Calculated properties

Task: estimate the DFT (PBEsol) result for Mg5Cu4Zn [P4/mmm].
Answer: formation energy -0.07 eV/atom

Q: What does DFT (PBEsol) give for YSc3Rh4Te4 [P-43m]?
A: The bulk modulus is 120 GPa.

Q: What does DFT (PBEsol) give for a neutral Ru vacancy (site 3 of 4) in Ta2WRu9 [P4/mmm] (48-atom cell, from the pure elements)?
A: The formation energy is 2.74 eV.

Q: What does HSE06 hybrid DFT give for S substituting for Se (site 1 of 3) in a sheet of W2Se3Te (5.56% S) (remark: doubtful: the step to a band edge, which was taken from another method's bands, may not hold here)?
A: The calculated widest gap near the Fermi level is 0.445 eV and the calculated gap between filled and empty levels is 0.445 eV.

Q: What does revTPSS give for the point defect Cr_Si in bismuth orthosilicate [I-43d] (1 out of 6) (remark: doubtful: it includes the strain energy of another functional's geometry)?
A: The substitution energy is 3.78 eV.

Q: What does r2SCAN+SOC give for the point defect Hg_Na in NaInGe [F-43m] (1 out of 8)?
A: The substitution energy is 1.46 eV.

Task: estimate the r2SCAN meta-GGA result for the (11-20) facet of AuSb [R-3m] (film thickness 6.1 Å).
Answer: calculated band gap 0.00 eV

Task: estimate the r2SCAN meta-GGA result for Cs3RbAg2Bi2 [Pm].
Answer: formation energy -0.43 eV/atom

Task: estimate the PET-OMat-S (machine-learned potential) result for Nb2TaMo2W4 [C2/m].
Answer: formation energy -0.07 eV/atom

Task: estimate the PBEsol+D3(BJ) result for GaAlBAs3 [Imm2].
Answer: calculated widest gap near the Fermi level 0.645 eV and calculated gap between filled and empty levels 0.645 eV

Task: estimate the GAM result for the (010) facet of ZrCoGa2 [Cmcm] (film thickness 9.4 Å).
Answer: work function 3.45 eV

Task: estimate the HSE06 hybrid DFT result for the point defect Ti_Hf in Co2HfSi2 [I4/mmm] (1 out of 5).
Answer: substitution energy 0.83 eV

Task: estimate the r2SCAN meta-GGA result for a neutral N vacancy (site 1 of 3) in Ti7CN6 [C2/m] (42-atom cell).
Answer: density of states within about 0.4 eV of the Fermi level 0.391 states/eV per atom

Q: What does HSE06 hybrid DFT give for a neutral Kr interstitial in orthorhombic CsPbCl3 [Pnma] (40-atom cell, from the pure elements) (remark: doubtful: it includes the strain energy of another functional's geometry)?
A: The formation energy is 0.90 eV.

Task: estimate the r2SCAN meta-GGA result for ReW2Ni12 [I4/m].
Answer: density of states within about 0.4 eV of the Fermi level 0.937 states/eV per atom and energy of mixing from ReNi4 and WNi4 in the I4/m structure -2.287 meV/atom

Q: What does r2SCAN+rVV10 give for the point defect Zn_Ga (6-fold site) in a sheet of gallium(III) sulfide (1 out of 16)?
A: The substitution energy is 1.34 eV.

Task: estimate the r2SCAN meta-GGA result for the (110) facet of Sc2Ni6Si [C2/m] (film thickness 8.6 Å).
Answer: work function 3.68 eV

Q: What does DFT (PBEsol) give for N substituting for S in β-HgS [F-43m] (1 in 16)?
A: The calculated gap between filled and empty levels is 0.000 eV.

Task: estimate the PET-OMat-S (machine-learned potential) result for the (100) facet of MnAuZn2 [I-4m2] (film thickness 6.0 Å).
Answer: surface energy 1.08 J/m2

Q: What does DFT (PBEsol) give for Sc4HfPd5 [P4/mmm]?
A: The volume is 17.5 Å³/atom.

Q: What does PET-MAD-S 1.6 (machine-learned potential) give for Cd2HgS2Te [Imm2] (remark: without LO-TO splitting)?
A: The highest zone-center phonon is 272 cm-1.

Q: What does r2SCAN meta-GGA give for InPd2SbBi [C2/m]?
A: The density is 9.612 g/cm³, the mean distance to the nearest neighbour is 2.738 Å, the lattice constant a is 13.60 Å, the lattice constant b is 4.379 Å, the lattice constant c is 9.989 Å and the β of the conventional cell is 130.1 °.

Q: What does r2SCAN meta-GGA give for Sc4BiTe2Se [P2/m]?
A: The lattice constant a is 7.141 Å, the lattice constant b is 4.096 Å and the lattice constant c is 7.142 Å.

Q: What does HSE06 hybrid DFT give for TiNbCo2Cu [Pmc2_1]?
A: The calculated band gap is 0.00 eV.

Task: estimate the vdW-DF2 result for the (110) facet of Ca4Mg [P-42_1c] (film thickness 19.9 Å).
Answer: work function 2.92 eV

Q: What does DFT (PBEsol) give for the (100) facet of MgHfBi [P4/nmm] (film thickness 10.8 Å)?
A: The work function is 3.96 eV.

Q: What does PET-OMAD-S (machine-learned potential) give for Se substituting for Te (site 2 of 2) in RbScTe2 [R3m] (1 in 14)?
A: The substitution energy is -0.60 eV.

Task: estimate the GFN1-xTB (tight binding) result for the point defect Re_Ti in corundum-type titanium(III) oxide [R-3c] (1 out of 16).
Answer: density of states within about 0.4 eV of the Fermi level 1.462 states/eV per atom

Task: estimate the r2SCAN meta-GGA result for the point defect Va_Bi⁰ (site 2 of 3) in PbBi3Fe3TiO12 [P1] (vs. pure elements, 40 atoms/cell) (remark: not the ground state; doubtful: two programs disagree under PBEsol).
Answer: formation energy 4.51 eV

Task: estimate the SevenNet-l3i5 (machine-learned potential) result for Pt8CoAuZn6 [Cmmm].
Answer: bulk modulus 188 GPa

Q: What does optB88-vdW give for the point defect Ir_Co (site 3 of 5) in RuCo [P3m1] (x_Ir = 20%)?
A: The density of states within about 0.4 eV of the Fermi level is 1.153 states/eV per atom, the spin polarisation near the Fermi level is -8.35 %, the net spin moment of the cell is 4.836 μB and the largest spin moment on one atom is 1.441 μB.

Q: What does r2SCAN+rVV10 give for the (11-20) facet of nickel nitride [P6_322] (film thickness 4.5 Å) (remark: doubtful: it includes the strain energy of another functional's geometry)?
A: The surface energy is 2.34 J/m2.